Calculated properties

[DFT (LDA)] SrMg5N2Sb2 in I4/mmm, No. 139 (remark: doubtful: the cell and its end members may not have kept one structure): ΔH_mix relative to Sr3NSb (Pm-3m) and Mg3NSb (Pm-3m) = 57.18 meV atom⁻¹